Crystal  Symmetry  Case  Functional  Result
lonsdaleite (C)  P6_3/mmc  biaxially strained by +1% in the (0001) plane  SCC-DFTB (tight binding)  lowest optical phonon at the zone centre (negative if imaginary) 569.0 cm⁻¹
InGaN2  R-3m  at 4 GPa  DFT (PBEsol)  lowest optical phonon at the zone centre (negative if imaginary) 134.2 cm⁻¹
Au2 F6 In1 Sc1  Fm-3m  -  PET-MAD-S 1.6 (machine-learned potential)  lowest optical phonon at the zone centre (negative if imaginary) -55.46 cm⁻¹
Bi1 Br1  C2/m  -  DFT (LDA)  lowest optical phonon at the zone centre (negative if imaginary) 25.71 cm⁻¹
Ge1 O4 Si1  Cmmm  biaxially strained by +1% in the (001) plane  DFT (PBEsol)  lowest optical phonon at the zone centre (negative if imaginary) 184.8 cm⁻¹; mean electronic relative permittivity 3.910
Fe1 Se1  -  sheet, biaxially strained in plane by +2%  PET-OMAD-S (machine-learned potential)  lowest optical phonon at the zone centre (negative if imaginary) 140.1 cm⁻¹
N1 V1  P6_3/mmc  biaxially strained by +1% in the (0001) plane  DFT (r2SCAN)  lowest optical phonon at the zone centre (negative if imaginary) 238.5 cm⁻¹
O4 Ti1 W1  Cmmm  -  DFT (LDA)  lowest optical phonon at the zone centre (negative if imaginary) 138.7 cm⁻¹
KYS2  R-3m  -  CHGNet 0.3.0+D3(BJ) (machine-learned potential)  lowest optical phonon at the zone centre (negative if imaginary) 87.02 cm⁻¹
Mg4 S2 Se1 Te1  P3m1  -  MACE-MPA-0 (machine-learned potential)  lowest optical phonon at the zone centre (negative if imaginary) 37.65 cm⁻¹
VTiGe2  Cmmm  -  PET-OMAD-S (machine-learned potential)  lowest optical phonon at the zone centre (negative if imaginary) -61.68 cm⁻¹
Ag2Ge2O3  R-3m  at 1.5 GPa  PET-OMAD-S (machine-learned potential)  lowest optical phonon at the zone centre (negative if imaginary) -147.2 cm⁻¹